We ran r²SCAN+SOC on the (100) surface of HfZrTa2Si2 in No. 107 (3.8 Å thick film) and found that its vacuum work function is 3.9 eV.
We ran r2SCAN on the (11-20) surface of W2MoSiC4 in No. 156 (6.2 Å thick film) (remark: doubtful: the cells may differ in a second way, such as a distortion that only some of them made, so their differences needn't come from the stated change) and found that its vacuum work function is 4.6 eV.
When the (111) surface of Mn3Ir in No. 221 (8.2 Å thick film) is calculated with rev-vdW-DF2 (remark: doubtful), the vacuum work function is 5.3 eV.
When the (100) surface of HfPd2Cu in No. 139 (3.9 Å thick film) is calculated with HISS+SOC, the vacuum work function is 4.3 eV.
When the (110) surface of MoRhPt in No. 107 (5.8 Å thick film) is calculated with HSE06, the vacuum work function is 4.9 eV.
When the (010) surface of SrSb2 in No. 11 (10.8 Å thick film) is calculated with PBEsol, the vacuum work function is 3.7 eV.
When a film, in (010) orientation, of SrAu2AgGe (t_film ≈ 9 Å, surface ∥ parent {100}_tet, Pb replacing the outermost Ge) is calculated with PBEsol, the vacuum work function is 3.6 eV.
When the (100) surface of B2NP in No. 115 (4.3 Å thick film) is calculated with r2SCAN, the vacuum work function is 5.7 eV.
When the (100) surface of beta-MoB (4.7 Å thick film) is calculated with HSE06, the vacuum work function is 4.2 eV.
We ran PBEsol on the (10-11) surface of Sn2Se3 in No. 167 (8.7 Å thick film) and found that its vacuum work function is 5.1 eV.
We ran HSE06 on the (11-20) surface of Zr4C3P in No. 166 (5.1 Å thick film) and found that its vacuum work function is 3.7 eV.
We ran PBEsol on a film, in (100) orientation, of SrSiAs2O8 (ca. 12 Å thick, in the ordered crystal's own setting, outermost O sites occupied by S) and found that its vacuum work function is 6.7 eV.